Calculated properties

formula & symmetry & case & method & remark & substitutional energy [eV] \\
\hline
ordered Mg0.2Cd0.8S0.6Se0.4 & Cm, no. 8 & Pb-on-Cd substitution (site 4 of 4), 1-in-16 replacement & DFT-PBEsol & doubtful: it relaxed to a cell whose proportions differ from the given one's by over 8% & 0.86 \\
monoclinic AlNbO4 & - & Ta-on-Nb substitution, 1-in-6 replacement & DFT-PBEsol & - & -0.45 \\